Calculated properties

r2SCAN+rVV10 predicts that the reaction Si-H + CH3OH → Si-OCH3 + H2 of one molecule with one Si-H bond in amorphous silicon nitride with 20 at.% incorporated H (SiN:H, simulated as Si44N62H26) (cleavage of one 1.48 Å bond chosen for a low-lying transition state, between an attacked Si bonded to 1 H and 3 N and a leaving H bonded to 1 Si) (remark: this method missed its lab check on reaction energies; the glass is a bond-switching model) has a G(products) − G(reactants) at 25 °C with the by-product in the gas phase and each gas at 1 bar of -1.44 eV, a G(products) − G(reactants) at 400 °C with the by-product in the gas phase and each gas at 1 bar of -1.30 eV and a G(products) − G(reactants) at 900 °C with the by-product in the gas phase and each gas at 1 bar of -1.16 eV.